crystal, symmetry, case, theory, defect formation enthalpy ΔHf [eV]
Na₅GaGe₂, P2₁/m, "Ga_{Na}⁰ center (12-fold site), 32-site supercell, all Δμ = 0 relative to the elemental phases", SevenNet-0+D3(BJ) (machine-learned potential), -0.24